Computed values

| compound | space group | case | method | remark | result |
|---|---|---|---|---|---|
| tetragonal GaAl3P2Sb2 | P-4m2, No. 115 | +2% uniaxial strain along [001], other dimensions held | r²SCAN+D4+SOC | - | strain energy per atom 3.102 meV atom⁻¹; uniaxial stress (+ tensile, − compressive) 2.042 GPa |
| tetragonal ordered AlP0.5As0.5 | P-4m2, No. 115 | -3% biaxial strain in the (110) plane | PET-MAD-S 1.6+D3(BJ) (machine-learned potential) | - | strain energy per atom 14.75 meV atom⁻¹; mean in-plane stress σ∥ (positive = tensile) -3.851 GPa |
| rhombohedral BeZnSeTe | R3m, No. 160 | +4.5% uniaxial strain along [1-100], other dimensions held | r²SCAN | - | strain energy per atom 15.26 meV atom⁻¹; uniaxial stress (+ tensile, − compressive) 4.647 GPa |
| wurtzite ZnSe | P63mc | +1% uniaxial strain along [11-20] | PBEsol+U | - | strain energy per atom 0.527 meV atom⁻¹; uniaxial stress (+ tensile, − compressive) 0.748 GPa |
| monoclinic Ge2BiSbSe5 | Cm, No. 8 | +1% uniaxial strain along [100], other dimensions held | PBEsol | - | strain energy per atom 0.602 meV atom⁻¹; uniaxial stress (+ tensile, − compressive) 0.730 GPa |
| beta-V2O5 | - | +1.2% biaxial strain in the (001) plane | rVV10 | - | strain energy per atom 2.335 meV atom⁻¹; mean in-plane stress σ∥ (positive = tensile) 2.619 GPa |
| monoclinic RbAg2AuS2 | C2/m, No. 12 | -1.6% biaxial strain in the (010) plane | r²SCAN+rVV10 | - | strain energy per atom 1.349 meV atom⁻¹; mean in-plane stress σ∥ (positive = tensile) -0.524 GPa |
| w-BN | - | +1.2% uniaxial strain along [1-100] | BLYP | - | strain energy per atom 2.485 meV atom⁻¹; uniaxial stress (+ tensile, − compressive) 10.48 GPa |
| β-SrCN2 | R-3m | +3.6% shear strain between [11-20] and [0001] | BEEF-vdW | - | strain energy per atom 0.406 meV atom⁻¹; shear stress τ 0.209 GPa |
| rhombohedral SrTiO3 | R-3, No. 148 | +1.5% biaxial strain in the (10-10) plane | PBEsol | - | strain energy per atom 3.645 meV atom⁻¹; mean in-plane stress σ∥ (positive = tensile) 2.952 GPa |
| trigonal ordered In0.5Al0.5N | P3m1, No. 156 | +1.6% uniaxial strain along [1-100] | PBEsol | - | strain energy per atom 2.145 meV atom⁻¹; uniaxial stress (+ tensile, − compressive) 3.313 GPa |
| orthorhombic LaScO3 | Pnma | +1.6% biaxial strain in the (001) plane | LDA | - | strain energy per atom 5.138 meV atom⁻¹; mean in-plane stress σ∥ (positive = tensile) 4.194 GPa |
| orthorhombic ordered Cd0.75Zn0.25Se | Amm2, No. 38 | +3.6% shear strain between [010] and [100] | Stillinger-Weber (force field) | - | strain energy per atom 2.721 meV atom⁻¹; shear stress τ 0.916 GPa |
| cuprite Cu2O | - | +3% biaxial strain in the (111) plane, other dimensions held | r²SCAN | doubtful: two programs disagree under PBEsol | strain energy per atom 16.92 meV atom⁻¹ |
| triclinic Ba2Te2SeS | P1, No. 1 | -2.4% biaxial strain in the (001) plane | MS0 | doubtful | strain energy per atom 9.584 meV atom⁻¹ |
| Sc4SiSe3 | I4/mmm | -2% uniaxial strain along [100] | PET-OMAD-S (machine-learned potential) | - | strain energy per atom 5.594 meV atom⁻¹; uniaxial stress (+ tensile, − compressive) -4.718 GPa |
| triclinic In2Si2S3O3 | P1, No. 1 | -2% uniaxial strain along [001] | PBEsol | - | strain energy per atom 1.837 meV atom⁻¹; uniaxial stress (+ tensile, − compressive) -1.709 GPa |
| cubic NbRh3 | Pm-3m, No. 221 | +3% biaxial strain in the (110) plane, other dimensions held | PET-OMat-S (machine-learned potential) | - | strain energy per atom 44.08 meV atom⁻¹; mean in-plane stress σ∥ (positive = tensile) 14.81 GPa |
| cubic Be5Pt | F-43m, No. 216 | -3.6% biaxial strain in the (001) plane, other dimensions held | PBEsol | - | strain energy per atom 37.22 meV atom⁻¹; mean in-plane stress σ∥ (positive = tensile) -20.05 GPa |
| tetragonal Ga3P2As | I-4m2, No. 119 | -1% biaxial strain in the (001) plane | SCAN | - | strain energy per atom 1.813 meV atom⁻¹; mean in-plane stress σ∥ (positive = tensile) -1.502 GPa |
| CaLaPd2As2 | P-3m1 | +3.6% uniaxial strain along [11-20] | HSE12s+SOC | doubtful | strain energy per atom 9.396 meV atom⁻¹ |
| rhombohedral ordered SnS0.25Se0.75 | R-3m, No. 166 | -1.2% uniaxial strain along [1-100] | r²SCAN | - | strain energy per atom 0.743 meV atom⁻¹; uniaxial stress (+ tensile, − compressive) -0.742 GPa |
| hexagonal BaPdO3 | P6_3mc, No. 186 | -1.2% uniaxial strain along [11-20] | r²SCAN | - | strain energy per atom 0.757 meV atom⁻¹; uniaxial stress (+ tensile, − compressive) -1.357 GPa |
| rhombohedral Al5N2P2As | R3m, No. 160 | -3% uniaxial strain along [1-100] | PET-OMat-S (machine-learned potential) | - | strain energy per atom 5.160 meV atom⁻¹; uniaxial stress (+ tensile, − compressive) -3.321 GPa |